Computed values

crystal	space group	case	functional	remark	result
a-In–Ga–Zn–O with cation ratio In:Ga:Zn = 2:1:3	-	In atom (bonded to 5 O; 3.98 Å from the defect) at an O vacancy (charge +2; the missing O was bonded to 2 In and 2 Zn; nearest metals Zn at 2.5 Å, Zn at 2.5 Å, In at 2.5 Å, In at 3.0 Å and Zn at 3.1 Å)	r²SCAN	not checked against measurements; a learned potential made the glass; without the cell's charged background, about 0.2 eV higher per unit of positive charge; with the core hole its sign may differ	In 1s XPS binding energy shift (initial-state approximation) referenced to the mean of all In sites in the defect-free film 0.22 eV; In 1s BE shift (initial state only, same atom, defective minus pristine) -0.08 eV
outward oxygen transport at the (111)-oriented rhodium surface	-	6 O adatoms per cell (10.6 nm⁻²), the most weakly bound one resurfacing from its preferred site at most 2.15 Å deep to its preferred surface site while the rest remain adsorbed	rev-vdW-DF2 + harmonic transition-state theory	not checked against measurements; the saddle leads to a state with a displaced host atom	log₁₀ rate constant (s⁻¹) at 200 °C 8.5; log₁₀ rate constant (s⁻¹) at 300 °C 9.3; log₁₀ rate constant (s⁻¹) at 400 °C 9.9
a-In–Ga–Zn–O with cation ratio In:Ga:Zn = 3:1:2	-	O atom (bonded to 1 In and 2 Zn at 1.91 to 2.07 Å), defect-free quenched configuration #5	r²SCAN	such values missed their lab check; a learned potential made the glass	¹⁷O NMR quadrupolar coupling parameter C_Q 4.29 MHz; electric-field-gradient (EFG) asymmetry η 0.20
monoclinic ZrO2	P21/c	interstitial Zr, charge -1, spin 1/2, about C1 symmetry, nucleus: Zr with 7 O at 2.14 to 2.31 Å and 1 Zr at 2.67 Å, with the most spin	r²SCAN on HSE06 geometries	-	Voronoi spin population of the atom 0.281 electrons
low quartz (silica)	-	H interstitial defect next to B at the Si position, charge 0, atom: O with 1 H at 0.97 Å and 1 Si at 1.63 Å, 1.0 Å from the defect	PBEsol ΔSCF on r²SCAN geometries	such values missed their lab check	O 1s BE shift vs. pristine crystal 0.23 eV
amorphous HfO2 with 6.7 OH per nm²	-	reaction [C4H9S]* + Hf(NEtMe)4 → NEtMe* + [C4H9S]Hf(NEtMe)3 (Hf(NEtMe)4 = tetrakis(ethylmethylamido)hafnium) at a full inhibitor layer of butanethiol (bound by BuSH + OH* → C4H9S* + H2O; 3.3 per nm²), 1.19 nm² cell, gas at 10 Pa	transition-state theory on ωB97M-V//r²SCAN+rVV10	not checked against measurements; from a constrained structure, not a true saddle; one patch of a glass that a learned potential made; with estimated vibrations	log10 of the surface reaction rate constant relative to the adsorbed state, k in s⁻¹, T = 250 °C 1.5
amorphous In-Ga-Zn oxide (In:Ga:Zn = 4:2:3)	-	O atom (neighbours In at 2.19 Å (which has 5 O), In at 2.20 Å (5 O), In at 2.27 Å (5 O), In at 2.35 Å (5 O); 2.73 Å from the defect) at an O vacancy holding one H (charge +1; as H on metal; the missing O was bonded to 1 In, 1 Ga and 1 Zn; nearest metals Ga at 2.0 Å, Zn at 2.0 Å, In at 2.2 Å, In at 3.2 Å and In at 3.3 Å)	HSE06 ΔSCF on r²SCAN geometries	not checked against measurements; a learned potential made the glass; includes a lasting rearrangement of the glass; without the cell's charged background, about 0.2 eV higher per unit of positive charge	O 1s core-level binding energy shift relative to the O average in the defect-free film 0.32 eV
cobalt disilicide	Fm-3m, #225	fluorite structure, equibiaxial tensile strain in the (111) plane, relaxed along the plane normal	r²SCAN	past the first instability in r2SCAN	lowest normal-mode frequency of a small supercell at biaxial strain ε = 6% (centre-of-mass translations omitted, negative for an unstable mode) -1.38 THz; lowest normal-mode frequency of a small supercell at biaxial strain ε = 10% (centre-of-mass translations omitted, negative for an unstable mode) -2.76 THz; lowest normal-mode frequency of a small supercell at biaxial strain ε = 16% (centre-of-mass translations omitted, negative for an unstable mode) -3.84 THz
aqueous [Cu(C7H6N2)(H2O)2]⁺	-	distorted T-shaped, singlet, ligand bound by 1 ring N, protonated at ring N; ligand, in any protonation state: benzimidazole	ωB97M-V/SMD//B3LYP-D4 with no outer waters	-	Cu partial atomic charge (IAO) 0.72 e; intrinsic atomic orbital charge on the benzimidazole ligand 0.15 e; average IAO charge per water ligand 0.07 e; max q$_{IAO}$(H) 0.441 e
gaseous ZnCl(hmds)	-	name: (bis(trimethylsilyl)amido)chlorozinc	binary-encounter-Bethe (BEB) theory on Hartree-Fock orbitals with an ωB97M-V threshold	not checked against measurements	peak value of the total electron ionisation cross-section Q$_{ion}$ 30.2 Å²; peak position of the electron-impact ionization cross section 74 eV
bare RuAl (110) substrate	-	Cl atom (in Cl3W; bonded to W; one of 2 alike) of reacted WCl5 (split into Cl3W (on Al and Ru) and 2 × Cl (on Al and Ru)), 1.00 nm⁻² coverage	r²SCAN+rVV10	other products may be lower	internuclear distance of the chlorine-tungsten bond 2.27 Å; height above the topmost non-hydrogen atom of the adsorbate-free surface 3.3 Å
rutile TiO2 with 1 Y for Ti and 1 interstitial Li in 8 formula units	-	lowest arrangement found, stress-free, space group P1, the ideal rutile cell's axes a ≤ b	LDA	not checked against measurements	lattice parameter along the a axis 4.637 Å; b-axis lattice constant 4.782 Å; unit-cell dimension c 2.967 Å; unit-cell volume per formula unit (V/Z) 32.85 Å³; maximum lattice angle deviation from 90° 3.2 °